Task: estimate the HSE06 result for the CoIrSc2 (110) surface (Fm-3m, No. 225) (6.7 Å film).
Answer: density of states within about 0.2 eV of the Fermi energy 0.501 states/eV per atom, near-E_F spin polarization 0.42 % and max. atomic spin moment m_s 1.783 μ_B